| compound | symmetry | case | method | remark | result |
|---|---|---|---|---|---|
| silicon (Si) | - | W diffusing interstitially, path: the lowest for long-range travel, charge +1 | HSE06 | a change of spin could lower the barrier | activation energy for migration 2.16 eV |
| tetragonal Nb₄N₃ | I4/mmm | vacancy-assisted Cu migration, substituting for Nb, as a complex with a vacant Nb site | PBEsol on r2SCAN geometries | not checked against measurements; activation energies built on it missed their lab check | migration energy in the (001) plane 3.37 eV; upper bound on the 3D migration barrier 3.75 eV; energy of the highest solute–vacancy exchange transition state above the lowest-energy solute–vacancy pair 0.79 eV |
| cubic scandium trialuminide (Al₃Sc) | Pm3̄m | vacancy-assisted Au migration, substituting for Al, as a complex with a vacant Al site | PBEsol on r2SCAN geometries | not checked against measurements; activation energies built on it missed their lab check | 3D migration barrier 1.18 eV; energy of the highest solute–vacancy exchange transition state above the lowest-energy solute–vacancy pair 1.18 eV |
| orthorhombic titanium disilicide (TiSi₂) | Fddd | Pt diffusing interstitially, c > b > a | r2SCAN | not checked against measurements | 3D migration barrier 1.32 eV; solution energy at the highest saddle point, relative to bulk Pt 2.66 eV |
| the Ru adatom on hcp Ru(10-12) | - | in a larger cell of 128 sites, ideal cut, lowest-energy termination | RPBE | the same calculation in r2SCAN missed its lab check; uses lower magnetic states in which it wasn't relaxed | activation energy for migration along [010] 0.90 eV; activation energy for migration across [010] 1.59 eV |
| diffusion of the interstitial N along the Σ3 (112)[1-10] symmetric tilt grain boundary in CsCl-type NiAl | - | - | r2SCAN | not checked against measurements | migration energy barrier in the [11̄0] direction 0.74 eV; migration energy barrier in the [111̄] direction 1.29 eV; minimum migration barrier over directions, relative to the bulk value 0.20 eV; migration barrier in the easiest direction minus the bulk's, plus the segregation energy -0.49 eV |
| diffusion of the Ru vacancy along the coincidence interface of RuAl(110) with Ta-terminated WC-type TaN(0001) | - | domain-matched at 6:10 surface unit cells, 24.7° twist, TaN carrying strains of 1.6% and -0.5% | r2SCAN | this method missed its lab check; an idealized interface | migration energy barrier in the [001] direction 2.04 eV; migration energy barrier in the [11̄0] direction 2.04 eV; minimum migration barrier over directions, relative to the bulk value -0.07 eV; migration barrier in the easiest direction minus the bulk's, plus the segregation energy -0.30 eV |
| hexagonal titanium diboride (TiB₂) | P6/mmm | vacancy-assisted Si migration, substituting for Ti, as a complex with a vacant Ti site | RPBE on r2SCAN geometries | not checked against measurements; an upper bound; activation energies built on it missed their lab check | migration energy in the (001) plane 4.57 eV; upper bound on the 3D migration barrier 8.53 eV; energy of the highest solute–vacancy exchange transition state above the lowest-energy solute–vacancy pair 0.19 eV |
| cubic hafnium nitride (HfN) | Fm3̄m | Ru diffusing interstitially | PBEsol on r2SCAN geometries | not checked against measurements; sensitive to the numerical settings | 3D migration barrier 0.32 eV; solution energy at the highest saddle point, relative to bulk Ru 9.84 eV; migration barrier for purely interstitial diffusion, without occupying a host lattice site 0.32 eV |
| tetragonal Re₂Al | I4/mmm | substitutional Re on the Al sublattice paired with a single Al vacancy | r2SCAN | this method missed its lab check on diffusion in compounds; uses lower magnetic states in which it wasn't relaxed | in-plane migration energy Em (⊥ c) 3.47 eV; activation enthalpy of diffusion perpendicular to c, ΔHf + ΔHm, at stoichiometry and 300 °C 7.47 eV; in-plane (basal) migration barrier Em (reference: lowest metastable intermediate on the path) 3.22 eV; Em along c 4.81 eV; c-axis diffusion activation energy Q, E_f + Em, stoichiometric composition at 300 °C 8.82 eV; activation energy for c-axis migration, measured from the lowest-lying metastable configuration on the path 4.58 eV |
| aluminum nitride (AlN) | - | vacancy-assisted diffusion of substitutional Y on Al sites, path: the lowest for long-range travel within one plane, charge -3 | HSE06 | not checked against measurements | activation energy for migration 2.90 eV |
| hexagonal pentatitanium trisilicide (Ti₅Si₃) | P6₃/mcm | vacancy-assisted Li migration, substituting for Ti, as a complex with a vacant Ti site | optB86b-vdW on r2SCAN geometries | not checked against measurements; activation energies built on it missed their lab check | diffusion barrier along [001] 2.43 eV; upper bound on the 3D migration barrier 2.71 eV; energy of the highest solute–vacancy exchange transition state above the lowest-energy solute–vacancy pair 1.56 eV |
| cubic rhodium aluminide (RhAl) | Pm3̄m | Alᵢ center | r2SCAN | this method missed its lab check on diffusion in compounds; a lower path may exist | activation energy for migration 0.28 eV; Ea of diffusion including the defect formation energy, stoichiometric compound at 300 °C 8.23 eV |
| beta-silicon nitride | P6₃/m | vacancy-assisted diffusion of substitutional S on N sites, path: the lowest for long-range travel, charge +2 | PBEsol | not checked against measurements | activation energy for migration 4.50 eV |
| cubic zirconium nitride (ZrN) | Fm3̄m | vacancy-assisted Ru migration, substituting for Zr, as a complex with a vacant Zr site | PBEsol on r2SCAN geometries | not checked against measurements; a lower path may be missing; activation energies built on it missed their lab check | 3D migration barrier 2.99 eV; energy of the highest solute–vacancy exchange transition state above the lowest-energy solute–vacancy pair 2.99 eV |
| orthorhombic lutetium monosilicide (LuSi) | Cmcm | Vac_Si center | PBEsol | the same calculation in r2SCAN missed its lab check on diffusion in compounds | Em along c 0.76 eV; c-axis diffusion activation energy Q, E_f + Em, stoichiometric composition at 300 °C 3.03 eV |
| orthorhombic nickel monosilicide (NiSi) | Pnma | vacancy-assisted Y migration, Ni sublattice, paired with V_Ni, lattice parameters b < a < c | RPBE on r2SCAN geometries | not checked against measurements; activation energies built on it missed their lab check | diffusion barrier along [010] 2.09 eV; upper limit of the migration energy within the (001) plane 2.58 eV; upper bound on the 3D migration barrier 3.01 eV; energy of the highest solute–vacancy exchange transition state above the lowest-energy solute–vacancy pair 2.09 eV |
| hexagonal zirconium (Zr) | P6₃/mmc | Zr vacancy hopping, diffusion of the material's own atoms | RPBE on r2SCAN geometries | not checked against measurements | migration energy in the (001) plane 0.61 eV; upper bound on the 3D migration barrier 0.69 eV |
| hexagonal lanthanum oxide | - | vacancy-assisted diffusion of substitutional Y on La sites, path: the lowest for long-range travel within one plane, charge -3 | PBEsol | an unconfirmed saddle; not checked against measurements | activation energy for migration 1.96 eV |
| the Si adatom on Si-terminated C49 ZrSi2(021) | - | top atoms shifted to the lowest form found in the cut's own cell | PBEsol | the same calculation in r2SCAN missed its lab check on pure metals' adatoms; a lower path may exist; uses lower magnetic states in which it wasn't relaxed | activation energy for migration across [100] 0.95 eV; Q⊥ (E_f + Em) for diffusion perpendicular to [100], stoichiometric crystal at 300 °C 1.16 eV |
| cubic iridium (Ir) | Fm3̄m | vacancy-assisted Ag migration, substituting for Ir, as a complex with a vacant Ir site | r2SCAN | not checked against measurements | 3D migration barrier 2.56 eV; energy of the highest solute–vacancy exchange transition state above the lowest-energy solute–vacancy pair 1.08 eV; solute–vacancy binding energy (positive = attractive) 0.20 eV |
| cubic rhodium (Rh) | Fm3̄m | vacancy-assisted La migration, substituting for Rh, as a complex with a vacant Rh site | RPBE on r2SCAN geometries | not checked against measurements | 3D migration barrier 1.86 eV; energy of the highest solute–vacancy exchange transition state above the lowest-energy solute–vacancy pair 1.86 eV; solute–vacancy binding energy (positive = attractive) 1.10 eV |
| the Ru vacancy on Al/Ru-terminated CsCl-type RuAl(110) | - | ideal cut | RPBE | the same calculation in r2SCAN missed its lab check on pure metals' adatoms; uses lower magnetic states in which it wasn't relaxed | activation energy for migration along [001] 1.60 eV; sum of formation and migration energies for diffusion along [001], stoichiometric composition at 300 °C 2.04 eV; activation energy for migration across [001] 1.66 eV; Q⊥ (E_f + Em) for diffusion perpendicular to [001], stoichiometric crystal at 300 °C 2.09 eV |
| TiC | Fm-3m | Cu migration by the vacancy mechanism, on Ti's site, paired with a vacancy of Ti | PBEsol on r2SCAN geometries | not checked against measurements; a lower path may be missing; activation energies built on it missed their lab check | diffusion barrier along [111] 4.00 eV; upper bound on the 3D migration barrier 4.00 eV; energy of the highest solute–vacancy exchange transition state above the lowest-energy solute–vacancy pair 2.70 eV |